DFT results

SnReS4 (P-6m2), neutral Sn vacancy, 24-atom cell | GGA-PBE | near-Fermi-level density of states (DOS, window half-width ≈ 0.4 eV): 0.546 states/eV per atom
hexagonal Ru5Pt (P-6m2), neutral Ru monovacancy (site 2 of 3), under +1.5% of biaxial strain in the (0001) plane, 24-atom cell | r²SCAN+SOC | near-Fermi-level density of states (DOS, window half-width ≈ 0.4 eV): 1.061 states/eV per atom
trigonal Ti2TaWN4 (P3m1) | GGA-PBEsol | near-Fermi-level density of states (DOS, window half-width ≈ 0.4 eV): 0.400 states/eV per atom
orthorhombic Ti2MoWSi8 (C222) | optB88-vdW | near-Fermi-level density of states (DOS, window half-width ≈ 0.4 eV): 0.360 states/eV per atom | mixing energy relative to TiWSi4 and TiMoSi4 in the F222 structure: -0.166 meV/atom
orthorhombic WMo2ReS8 (Imm2) | rSCAN | near-Fermi-level density of states (DOS, window half-width ≈ 0.4 eV): 0.226 states/eV per atom
cubic Li2PdIn (F-43m), neutral In-on-Li antisite (next to 4 In and 4 Li), 32-atom cell | GGA-PBE | near-Fermi-level density of states (DOS, window half-width ≈ 0.4 eV): 0.353 states/eV per atom
orthorhombic Ag3Cd3Sn2 (Pmm2) | GGA-PBEsol | near-Fermi-level density of states (DOS, window half-width ≈ 0.4 eV): 0.325 states/eV per atom | Voigt–Reuss–Hill shear modulus: 11.95 GPa | isotropic Young's modulus in the Voigt–Reuss–Hill (VRH) scheme: 33.84 GPa
tetragonal ZrTi2N3 (I4/mmm), Pb-for-Ti substitution, 1 in 10 | r²SCAN+SOC | near-Fermi-level density of states (DOS, window half-width ≈ 0.4 eV): 0.365 states/eV per atom
monoclinic La2Mn3Ir3Ge4 (P2/m) | WC | near-Fermi-level density of states (DOS, window half-width ≈ 0.4 eV): 0.633 states/eV per atom | spin polarization near EF: -43.57 % | maximum site-projected spin moment: 2.521 μ_B
HfTiN2 (P4/mmm), neutral Hf vacancy, 32-atom cell | GGA-PBEsol | near-Fermi-level density of states (DOS, window half-width ≈ 0.4 eV): 0.370 states/eV per atom
MoN (P63/mmc), neutral N vacancy, 32-atom cell | PBE+U | near-Fermi-level density of states (DOS, window half-width ≈ 0.4 eV): 0.408 states/eV per atom
monoclinic Ti3IrSi4 (Pm) | GGA-PBEsol | near-Fermi-level density of states (DOS, window half-width ≈ 0.4 eV): 0.572 states/eV per atom
cubic MoSi (P2_13), Bi-for-Si substitution, 12.5% Bi | DFT-LDA | near-Fermi-level density of states (DOS, window half-width ≈ 0.4 eV): 0.607 states/eV per atom
orthorhombic Ta3VO8 (C222) | GGA-PBEsol (remark: doubtful) | near-Fermi-level density of states (DOS, window half-width ≈ 0.4 eV): 0.302 states/eV per atom
rhombohedral Nb2CAl (R-3m), B-for-C substitution, 1 in 7 | GGA-PBE | near-Fermi-level density of states (DOS, window half-width ≈ 0.4 eV): 0.520 states/eV per atom
trigonal Co2Ta5NbS12 (P321) | LAK | near-Fermi-level density of states (DOS, window half-width ≈ 0.4 eV): 0.303 states/eV per atom